DFT results

| formula | space group | system | functional | remark | result |
|---|---|---|---|---|---|
| a-In-Ga-O (cation ratio In:Ga = 1:5) | - | Ga atom (bonded to 4 O at 1.81 to 1.90 Å), undefected host, quenched structure no. 5 | r2SCAN with semicore states | such values missed their lab check; a learned potential made the glass | ⁷¹Ga QCC (C_Q) -10.5 MHz |
| amorphous In-Ga-Zn oxide (In:Ga:Zn = 1:3:2) | - | O atom (bonded to 2 Ga and 1 Zn at 1.83 to 1.92 Å) (the higher in coupling of 2 such), defect-free, quenched sample 8 | LAK on r2SCAN geometries | such values missed their lab check; a learned potential made the glass | ¹⁷O quadrupole coupling C_Q (eQV_zz/h) 5.61 MHz |
| a-InGaZnO (In:Ga:Zn = 3:2:1) | - | O atom (bonded to 3 In and 1 Ga; 2.83 Å from the defect) at interstitial H (charge -1; as a hydroxyl; nearest metals In at 2.6 Å, In at 2.6 Å, Ga at 2.7 Å, In at 2.7 Å and Ga at 3.0 Å) | r2SCAN | not checked against measurements; a learned potential made the glass; it may ionize in a larger cell; metals trap two of the electrons, and in HSE06 such forms are almost never as stable as charge +1; without the cell's charged background, about 0.2 eV higher per unit of positive charge; with the core hole its sign may differ | O 1s BE shift (initial state only) vs. mean O BE of the defect-free film -0.01 eV; O 1s binding energy shift in the initial-state approximation, relative to the same atom without the defect 0.09 eV |
| wurtzite zinc oxide | P63mc | Na interstitial (Na_i), N_defect = 1e20 cm^-3, charge state +1, free-carrier scattering omitted | HSE06 (partly with r2SCAN force constants) + T-matrix and Boltzmann transport | the same calculation in r2SCAN missed its lab check on dopants that give free carriers; the defect's scattering is probably a little low; the longest shear waves are probably too slow | avg. phonon-defect scattering rate (ΔIFC only, f = 0.5 THz) 0.029 ns⁻¹; avg. phonon-defect scattering rate (ΔIFC only, f = 1 THz) 0.39 ns⁻¹ |